DFT results

Crystal; Space group; System; expt.; Functional; Remark; Result
Pb5Zr3Ti2O15; Cm; -; -; DFT-HSE06; -; formation energy -2.46 eV/atom
Y3InN; Pm-3m; (100) surface; -; DFT-r2SCAN; -; surface energy 1.17 J/m2
Hg2Cd3SeS4; I-4m2; -; -; HSEsol; -; calculated band gap 0.95 eV
CaY2O4; Fd-3m; -; -; DFT-HSE06; -; calculated band gap 5.85 eV
Sr3Sn2O7; Cmcm; -; -; DFT-HSE06; -; calculated band gap 4.09 eV
ordered CdSe0.2S0.8; R3m; -; -; r²SCAN+rVV10; -; calculated band gap 1.14 eV
YCu2O4; C2/c; -; -; DFT-r2SCAN; -; magnetic moment 0.00 μB/atom
CeNiPb; F-43m; -; -; DFT-r2SCAN; -; formation energy -0.51 eV/atom
La2Mo2O9; P1; -; -; DFT-r2SCAN; without LO-TO splitting; highest zone-center phonon 953 cm-1
Ni3In2O8; C2/m; -; -; DFT-r2SCAN; -; calculated least direct gap 0.23 eV
W3Al; Pm-3n; -; -; DFT-r2SCAN; -; "density 15.66 g/cm³; energy above competing phases -13 meV/atom; cohesive energy 6.97 eV/atom; states at Fermi level 0.39 per eV per atom"
Sc4AgAlSi4; P4/m; (121) surface; -; DFT-r2SCAN; -; work function 4.09 eV
Pu2In; P63/mmc; -; -; DFT-r2SCAN; -; volume 28.0 Å³/atom
ScInS3; C2/m; -; -; r²SCAN+rVV10; -; volume 21.7 Å³/atom
LiYGe; P-62m; -; -; DFT-r2SCAN; -; "shear modulus 52 GPa; Young's modulus 122 GPa"
Ta5W3; P4/mmm; -; -; DFT-r2SCAN; -; "density 17.68 g/cm³; energy above competing phases 2 meV/atom; cohesive energy 8.01 eV/atom; states at Fermi level 0.86 per eV per atom"
MgNb2O6; P42/mnm; -; -; DFT-r2SCAN; -; "electron self-trapping energy 0.31 eV; depth of the self-trapped electron's level 1.40 eV; self-trapping energy of an electron on a metal or metalloid 0.31 eV"
Ba2InSbO6; Fm-3m; -; Ba2InSbO6 (tetragonal): density 7.33 g/cm³; DFT-r2SCAN; -; "density 7.08 g/cm³; energy above competing phases -73 meV/atom; cohesive energy 5.02 eV/atom"
Cu3TaTeSe2S; Cm; -; -; DFT-r2SCAN; -; bulk modulus 39 GPa
In24IrAs7Se48; P1; -; -; r²SCAN+rVV10; -; "density 5.53 g/cm³; energy above competing phases 49 meV/atom; cohesive energy 3.28 eV/atom"
Sr2RhHfO6; C2/m; -; -; DFT-r2SCAN; -; "density 7.16 g/cm³; energy above competing phases 0 meV/atom; cohesive energy 6.00 eV/atom; states at Fermi level 0.38 per eV per atom"
Ag3PS4; Pmn21; -; -; DFT-r2SCAN; -; bulk modulus 44 GPa
AgSc7Hf16N16; Fmmm; -; -; DFT-PBEsol; -; "density 10.55 g/cm³; energy above competing phases 184 meV/atom; states at Fermi level 0.45 per eV per atom"
(101)-oriented LaGaTe2 surface; P21/m; -; -; r²SCAN+rVV10; -; surface energy 0.60 J/m2
La4AgO7; P-1; carriers: electrons; -; DFT-HSE06; or more, without spin-orbit coupling; electron mass in HSE06, in the heaviest direction 50 mₑ
Ni2ScSbO6; R3; -; -; r²SCAN+U+rVV10; -; formation energy -2.09 eV/atom
LiFe6Ga6; Immm; -; -; DFT-r2SCAN; -; formation energy -0.18 eV/atom
(211)-oriented CaCu2SnSe4 surface; I-4; -; -; DFT-r2SCAN; may be polar; surface energy 0.41 J/m2
Ag2HgGeSeS3; Pc; -; -; DFT-r2SCAN; -; "density 5.76 g/cm³; energy above competing phases 8 meV/atom; cohesive energy 2.95 eV/atom"
(032)-oriented ZrBe8Sn7As12P4 surface; P1; -; -; DFT-r2SCAN; may be polar; surface energy 0.90 J/m2
TaSn2; Fddd; -; -; DFT-r2SCAN; -; magnetic moment 0.00 μB/atom
Lu16Bi15AuO48; R3; -; -; DFT-r2SCAN; -; formation energy -2.47 eV/atom